Simulation summary

DFT (r2SCAN) run on ZnSe, In–vacancy defect pair (In_Zn–V_Se), charge +1, atom: Se with 3 Zn at 2.43 to 2.47 Å and 1 In at 2.84 Å, 2.8 Å from the defect finished: Bader charge of Se (ground state) = -0.82 e, change in the Bader charge of Se (from the perfect crystal) = -0.02 e